DFT results

At the PBE level, K4Na4SiGe3As8 in C2 (biaxially strained by -2.4% in the (001) plane) shows a mean electron mass of 1.06 m_e. At the PBEsol level, monoclinic SrBiO3 ((001) plane strained biaxially by +4.5%, remaining dimensions unchanged) shows a mean electron mass of 0.42 m_e. According to GLLB-SC, K2PtC2 in P-3m1 (-2% biaxial strain in the (0001) plane) (remark: doubtful: the differences between the cells may be largely numerical noise or rounding) has a mean electron mass of 0.36 m_e. According to PBE, Ca2TiSiO6 in P4/mmm has a mean electron mass of 1.00 m_e. According to PBE+D3(BJ), vanadyl arsenate in P-1 (biaxially strained by +2% in the (001) plane) (remark: doubtful) has a mean electron mass of 5.52 m_e. According to revPBE, Li2CuW2O8 in P-1 (uniaxial [100] strain of -3%) has a mean electron mass of 1.07 m_e. According to LDA, Li2TaNbO6 in R3 (biaxially strained by +1.6% in the (0001) plane) (remark: doubtful) has a mean electron mass of 1.25 m_e. According to PBE, ZnGePAs in I212121 has a mean electron mass of 0.04 m_e.